DFT results

Calculations on BaTiP2 (P4/nmm) with SOGGA yield an electronic DOS in a window of about ±0.2 eV centered on the Fermi energy of 0.117 states/eV per atom.
Calculations on cubic Ba2CrMnO6 (No. 225) (external pressure of 10 GPa) with r2SCAN-L yield an electronic DOS in a window of about ±0.2 eV centered on the Fermi energy of 0.564 states/eV per atom, a spin polarisation of the electronic states near the Fermi level of 99.99 % and a maximum site-projected spin moment of 2.499 μ_B.
Calculations on tetragonal Ag2Pd5S (No. 107) with vdW-DF-C09 yield an electronic DOS in a window of about ±0.2 eV centered on the Fermi energy of 0.426 states/eV per atom.
Calculations on tetragonal As3Pd4Sr2 (No. 119) with r2SCAN+rVV10 yield an electronic DOS in a window of about ±0.2 eV centered on the Fermi energy of 0.403 states/eV per atom.